r2SCAN+rVV10 predicts that a surface Ru atom (bonded to 6 Al and 4 Ru, and to S of the adsorbate; 0.1 Å above the adsorbate-free surface's top heavy atom; one of 2 alike) beside intact adsorbed EtSH on bare RuAl(110) (coverage 1.00 per nm²) (remark: at best metastable, as a reacted form is lower) has a distance from Ru to its nearest bonded Al neighbour of 2.58 Å, a d_max(Ru–Al) of 2.70 Å, a min. Ru-Ru bond distance of 2.93 Å, a maximum Ru–Ru bond length of 3.08 Å and a bond length between surface Ru and adsorbate S of 2.29 Å.